Calculated properties

When La2RhZnIn [P21/m] is calculated with r2SCAN, the small-sphere absorption in water over the 400–700 nm range is 17 μm²/μm³ and the small-sphere absorption in water over the 700–1350 nm range is 5.4 μm²/μm³.
We ran r2SCAN on Zr6Rh5Cu [Immm] and found that its small-sphere absorption in water over the 400–700 nm range is 20 μm²/μm³ and its small-sphere absorption in water over the 700–1350 nm range is 5.0 μm²/μm³.
When Na8AuHg2 [C2/m] is calculated with r2SCAN, the small-sphere absorption in water over the 400–700 nm range is 53 μm²/μm³ and the small-sphere absorption in water over the 700–1350 nm range is 5.3 μm²/μm³.
We ran r2SCAN on HfIrCu [Cmcm] and found that its small-sphere absorption in water over the 400–700 nm range is 16 μm²/μm³ and its small-sphere absorption in water over the 700–1350 nm range is 5.4 μm²/μm³.
We ran r2SCAN on HfBe [Cmcm] and found that its small-sphere absorption in water over the 400–700 nm range is 24 μm²/μm³ and its small-sphere absorption in water over the 700–1350 nm range is 7.1 μm²/μm³.
When HfIrSn [P-62m] is calculated with r2SCAN, the small-sphere absorption in water over the 400–700 nm range is 8.3 μm²/μm³ and the small-sphere absorption in water over the 700–1350 nm range is 4.1 μm²/μm³.
We ran r2SCAN on BaAg6P2 [P4/mmm] and found that its small-sphere absorption in water over the 400–700 nm range is 20 μm²/μm³ and its small-sphere absorption in water over the 700–1350 nm range is 7.7 μm²/μm³.
When ScPd8Ag2 [C2/m] is calculated with r2SCAN, the small-sphere absorption in water over the 400–700 nm range is 16 μm²/μm³ and the small-sphere absorption in water over the 700–1350 nm range is 4.3 μm²/μm³.